Within rev-vdW-DF2, the reaction SiH2I2* → SiH2I* + I* on Si-terminated PtSi(011) (axes b < a < c) precovered with 17.7 Pt per nm² (1.58 nm² cell) (remark: the saddle is mainly another motion than the bond's breaking; further bonds break past the saddle) is found to have a Si–I distance in the transition state, breaking bond of 2.52 angstrom, an absolute value of the transition-state imaginary frequency, frozen slab of 47 1/cm, a net Bader charge of the adsorbate at the transition state of 0.39 e and a ZPE correction to E_a,fwd of 0.00 eV.
Within rev-vdW-DF2, the reaction SiClI2* → SiClI* + I* on Si-terminated Mo5Si3(110) (remark: further bonds break past the saddle) is found to have a Si–I distance in the transition state, breaking bond of 3.22 angstrom, an absolute value of the transition-state imaginary frequency, frozen slab of 56 1/cm, a net Bader charge of the adsorbate at the transition state of -0.59 e and a ZPE correction to E_a,fwd of -0.01 eV.
the reaction SiICH3* → SiCH3* + I* on Si/Ti-terminated C54-TiSi2(131) (axes a < b < c) was studied in rev-vdW-DF2, where its Si–I distance in the transition state, breaking bond equals 2.86 angstrom, its absolute value of the transition-state imaginary frequency, frozen slab equals 41 1/cm, its net Bader charge of the adsorbate at the transition state equals -0.38 e and its ZPE correction to E_a,fwd equals 0.00 eV.